DFT results

Calculations on the removal of one surface atom as H2O(g) on OH-terminated a-InGaZnO₄ with 5.2 HCl/nm² adsorbed (rearranged structure) (1.16 nm² cell) with HSE06//r2SCAN+rVV10 (remark: not checked against measurements; a rebuilt layer, which a real surface needn't reach; an upper bound; one patch of a glass that a learned potential made) yield a removal energy (at the easiest site found, with any ligands taken from the surface) of 0.60 eV.
With r2SCAN, we obtain for SiGe (space group F-43m) doped with 7.3×10²⁰ cm⁻³ Ga occupying 3.12% of the Ge sublattice (ordered alloy, periodic array of neutral dopants, at the undoped r2SCAN lattice, no spin-orbit coupling) (remark: not checked against measurements) a Fermi level below the valence band edge (undoped host with as many holes in rigid bands) of 0.296 eV and a density of states at the Fermi level (undoped host with as many holes in rigid bands) of 4e+21 per eV per cm³.
Calculations on an O atom (bonded to 1 Ti at 1.95 Å and 2 Hf at 2.12 to 2.21 Å; 3.1 Å from the defect's centre; 2.1 Å into the monoclinic HfO2(010) from the electrode's outer plane) at C on N's site (in the electrode's outer plane) in a stack of TiN(001)/m-HfO₂(010)/TiN(001) stack with 3.7 extra O atoms per nm² with PBEsol ΔSCF on r2SCAN geometries (remark: atoms' shifts narrowly missed their lab check; one small model of the interface; the oxide's binding energies are probably too high) yield a core-level O 1s binding energy (from the Fermi level, calibrated to one measured line) of 530.35 eV.
Calculations on interstitial Cu in α-quartz SiO2 (space group P3221) (net spin 1 μB at charge 0 and 0 μB at charge -1, in a metastable form at charge -1) with HSE06 (remark: one charge is never the lowest (negative U); such barriers missed their lab check, and real ones can be far lower) yield a classical capture barrier from the configuration-coordinate curves (electron capture at charge 0) of 0.04 eV and a Marcus capture barrier (electron capture at charge 0) of 0.04 eV.
Calculations on an O atom (bonded to 3 In and 1 Zn; 3.58 Å from the defect) at interstitial H (charge -1; as a hydroxyl; nearest metals In at 2.6 Å, In at 2.7 Å, In at 2.7 Å, In at 2.8 Å and In at 2.9 Å) in amorphous In-Ga-Zn oxide (In:Ga:Zn = 10:1:1) with LAK on r2SCAN geometries (remark: such values missed their lab check; a learned potential made the glass; it may ionize in a larger cell; metals trap two of the electrons, and in HSE06 such forms are almost never as stable as charge +1) yield a quadrupole coupling C_Q of ¹⁷O of -2.72 MHz.
Calculations on gaseous ZrF2(OH)2 (name: difluorodihydroxozirconium) with ωB97X-D3(BJ) yield a Zr-F distance (center to ligand) of 1.918 Å, a Zr-O distance (center to ligand) of 1.915 Å, a F-Zr-F angle of 109 degrees, a F-Zr-O angle of 109 degrees and a O-Zr-O angle of 112 degrees.
Calculations on single Sn atom on freestanding h-BN monolayer with a 21.8° tilt grain boundary of pentagon-heptagon (5-7) pairs containing B-B bonds with HSE06+rVV10 on r2SCAN+rVV10 geometries (remark: the same calculation in r2SCAN+rVV10 missed its lab check) yield a binding energy (at its deepest site, against the free atom, positive if bound) of 0.89 eV, an energy relative to the free atom (at the transition state for passing through) of 5.27 eV, an energy relative to an adatom on the pristine sheet (at its deepest site) of -0.36 eV and an energy relative to an adatom on the pristine sheet (at the transition state for passing through) of 5.80 eV.
Calculations on polar Pca2₁ HfO₂ containing Ca on 3.12% of cation sites together with compensating O-site vacancies on 1.56% of O sites ((001) film at -3% biaxial strain, one quasi-random Hf31CaO63 cell, single domain, axis 1 the long one and 3 along the polarization as counted from fluorite) with LDA (remark: not checked against measurements) yield a piezoelectric constant e31 of -0.31 C/m², a piezoelectric constant e32 of -1.61 C/m², a piezoelectric constant e15 of 0.12 C/m² and a piezoelectric constant e24 of 0.86 C/m².